DFT results

## Ba-Mg-Au-Al compound BaMgAu<sub>2</sub>Al<sub>2</sub> (P-3m1)
PET-MAD-S 1.6 (machine-learned potential) results
C44: 20.40 GPa
isotropic Poisson ratio (VRH): 0.297
longitudinal wave speed c<sub>L</sub> in a polycrystal: 3.812 km/s
polycrystalline transverse sound velocity: 2.047 km/s
θ<sub>D</sub> from elastic constants: 239.2 K

## Fe4Pd4Ni (I4/mmm), (001) surface, 3.6 Å film
PBEsol results
remark: doubtful
N(E) within ~0.2 eV of E<sub>F</sub>: 1.072 states/eV per atom
spin polarisation of the electronic states near the Fermi level: -61.03 %

## Tl<sub>2</sub>MnSnTe<sub>4</sub> (thallium manganese tin telluride) (I-42m)
HSE06 results
remark: not the ground state
formation enthalpy: -0.43 eV/atom

## InSbSe (Pm)
HSE06+D3 results
a-axis lattice constant: 6.848 angstrom
lattice constant b: 4.066 angstrom
c-axis length: 7.688 angstrom
density ρ: 5.133 g/cm³
average nearest-neighbor distance: 2.698 angstrom
mean interatomic distance between selenium and its 3 nearest neighbouring atoms: 2.643 angstrom

## Cs<sub>3</sub>Cd<sub>3</sub>SCl<sub>5</sub>Br<sub>3</sub> (Cm), middle one of the dopant pairs
M05-2X results
theoretical maximum gap around the Fermi energy: 4.449 eV
theoretical energy gap between occupied and unoccupied states: 4.449 eV
net spin magnetisation per cell: 2 μ_B
max. atomic spin moment m<sub>s</sub>: 0.547 μ_B

## In<sub>2</sub>HfO<sub>5</sub> (indium hafnium oxide) (Cmcm)
HSE06 results
formation enthalpy: -2.33 eV/atom

## Cu2ZnSnS4 (I-4), Ta substituting for Zn, 1 in 5
MACE-MPA-0 (machine-learned potential) results
substitution energy: 0.90 eV

## K3NbO2S2 (Fmm2)
PBEsol results
bulk modulus B: 16 GPa

## Mn<sub>2</sub>TiS<sub>4</sub> (manganese titanium sulfide) (Cm)
r²SCAN results
remark: doubtful
volume: 18.6 Å^3/atom

## tetragonal calcium wolframate, Ru<sub>Ca</sub> center, doped with 10% ruthenium
r²SCAN results
net spin magnetisation per cell: 4 μ_B
max. atomic spin moment m<sub>s</sub>: 3.209 μ_B

## Ge<sub>2</sub>Si (P-3m1), As<sub>Si</sub> center (next to 3 Ge and 1 Si), on 1 of 12 sublattice sites
r²SCAN results
a-axis lattice constant: 3.967 angstrom
c-axis length: 19.33 angstrom
mean distance between the dopant and its 4 nearest neighbours: 2.495 angstrom
relative change in volume per atom: 0.677 %

## beta-cristobalite silicon(IV) oxide (I-42d)
HSE06 results
theoretical maximum gap around the Fermi energy: 7.595 eV
theoretical energy gap between occupied and unoccupied states: 7.595 eV
experimental value: SiO2 (amorphous, fused silica): band gap 9.0 eV (298 K)

## CrB-type tantalum monoboride, Cl<sub>B</sub> center, doped with 12.5% chlorine
PBEsol results
N(E) within ~0.4 eV of E<sub>F</sub>: 0.328 states/eV per atom

## copper(II) tantalate (P-1)
PET-OMat-S (machine-learned potential) results
remark: doubtful: the cells may differ in a second way, such as a distortion that only some of them made, so their differences needn't come from the stated change
volume: 12.9 Å^3/atom

## SnZnO<sub>2</sub> (tin zinc oxide) (Pm), (010)-oriented surface, film 5.1 angstroms in thickness
HSE06 results
theoretical smallest direct gap: 2.485 eV

## Yb-Pd-Zn compound YbPdZn (Pnma), (001)-oriented surface, film 15.6 angstroms in thickness
PBEsol results
remark: doubtful: the average over energy may be far from the value at the Fermi level itself, and can even change the other way
N(E) within ~0.2 eV of E<sub>F</sub>: 2.438 states/eV per atom

## Hf-Nb-Zn compound Hf<sub>4</sub>NbZn<sub>5</sub> (P4/mmm), (101)-oriented surface, film 9.8 angstroms in thickness
PBEsol results
theoretical bandgap: 0.00 eV

## La2Pt3Ga4Al (P-4m2), Hf substituting for La, 1 in 8
r2SCAN+SOC results
N(E) within ~0.4 eV of E<sub>F</sub>: 0.496 states/eV per atom

## Sn2TeSe6 (C2/m), sheet, 2 layers
HSE06+D3 results
ionization potential (IP): 5.84 eV

## Cs<sub>2</sub>HgBr (cesium mercury bromide) (Cmcm), (001)-oriented surface, film 5.2 angstroms in thickness
r²SCAN results
N(E) within ~0.2 eV of E<sub>F</sub>: 0.537 states/eV per atom

## TiNb (P4/mmm), (110) surface, 7.2 Å film
HSE06 results
work function Φ: 4.84 eV

## Sc<sub>6</sub>Si<sub>2</sub>C (Fm-3m), (111)-oriented surface, film 10.0 angstroms in thickness
PBEsol results
work function Φ: 3.72 eV

## V-Cu compound V<sub>5</sub>Cu (Cmmm), (010)-oriented surface, film 18.0 angstroms in thickness
r²SCAN results
average nearest-neighbor distance: 2.477 angstrom
separation of the film's two opposite outermost atomic planes: 16.02 angstrom
smallest interatomic separation: 2.408 angstrom

## Ta-Ru compound Ta<sub>3</sub>Ru (Pm-3n), Mn<sub>Ru</sub> center, on 1 of 8 sublattice sites
vdW-DF3-opt2 results
N(E) within ~0.4 eV of E<sub>F</sub>: 0.680 states/eV per atom

## Sr-Ir-Ga compound Sr<sub>3</sub>Ir<sub>2</sub>Ga<sub>4</sub> (C2/m), (010)-oriented surface, film 8.9 angstroms in thickness
HSE12s results
work function Φ: 3.27 eV

## NaAuPbTe<sub>2</sub> (sodium gold lead telluride) (P-1), neutral Pb<sub>i</sub> center, cell size N<sub>atoms</sub> = 30
HSE03 results
theoretical maximum gap around the Fermi energy: 0.628 eV
theoretical energy gap between occupied and unoccupied states: 0.628 eV

## Ca4RhPd3 (P4/mmm), neutral Pd vacancy (site 2 of 3), 32-atom cell, from the pure elements
OFR2 results
remark: doubtful: it includes the strain energy of another functional's geometry
formation enthalpy: 0.92 eV

## Ba-Au-Zn-Ga compound Ba<sub>2</sub>Au<sub>6</sub>ZnGa (R-3m), Cd<sub>Ga</sub> center, on 1 of 4 sublattice sites
r²SCAN results
a-axis lattice constant: 6.958 angstrom
c-axis length: 17.70 angstrom
mean distance between the dopant and its 6 nearest neighbours: 2.648 angstrom
relative change in volume per atom: 1.441 %

## TiAlN (titanium aluminum nitride) (I-4m2), (100)-oriented surface, film 6.2 angstroms in thickness
HSEsol results
theoretical bandgap: 0.00 eV

## alpha-elemental boron, Ge<sub>B</sub> center (6-fold site), on 1 of 48 sublattice sites
AM05 results
remark: doubtful: it includes the strain energy of another functional's geometry
substitution energy: 4.40 eV

## Mg<sub>6</sub>Ga<sub>2</sub>N (magnesium gallium nitride) (Fm-3m), (111)-oriented surface, film 5.0 angstroms in thickness
PBEsol results
surface formation energy: 0.75 J/m^2

## GdPd<sub>2</sub>Si<sub>3</sub> (gadolinium palladium silicide) (P6/mmm)
SOGGA results
volume: 16.0 Å^3/atom